the cuprite Cu$_{2}$O (111) surface (thickness t = 9.8 Å) was studied in r2SCAN (remark: doubtful: it includes the strain energy of another functional's geometry), where its E$_{surf}$ equals 0.97 J/m2.

Within LDA+U, HfO$_{12}$Pb$_{4}$Ti$_{2}$Zr [I4mm, no. 107] (remark: doubtful) is found to have a CBM effective mass of 0.94 m0.

the La-Ag compound LaAg$_{2}$ [Imma, no. 74] was studied in PBE (remark: doubtful: it includes the strain energy of another functional's geometry), where its E$_{f}$ equals -0.29 eV atom⁻¹.

C substituting for N (site 2 of 8) in GeSi2N4 [Pm] (1 in 16) was studied in optB88-vdW (remark: doubtful: it includes the strain energy of another functional's geometry), where its energy of substitution equals 3.20 eV.

the B20 GaPt (001) surface (thickness t = 7.5 Å) was studied in PBE, where its WF equals 4.63 eV.

A two-dimensional structure of NbSSe [R3m, no. 160] (number of layers: 3) was studied in rev-vdW-DF2, where its DOS near E$_{F}$ (about ±0.2 eV) equals 0.932 states/eV per atom.

Within PET-MAD-S 1.6 (machine-learned potential), the (110) surface of rutile TiO2 [P42/mnm] (6.5 Å film) is found to have an E$_{surf}$ of 0.52 J/m2. Experiment gives TiO2 (rutile, P42/mnm) a mean surface energy of 2.2 J/m² (surface enthalpy).

The (001) surface of scandium zirconium carbide ScZr$_{2}$C$_{3}$ [I4/mmm, no. 139] (thickness t = 6.9 Å) was studied in rev-vdW-DF2, where its WF equals 4.64 eV.